According to GGA-PBEsol, Bi2TaNbO8 (bismuth tantalum niobium oxide) (No. 6) (remark: doubtful: the cell and its end members may not have kept one structure) has an energy of mixing from BiTaO4 and BiNbO4 in the Pmn21 structure of -0.515 meV/atom.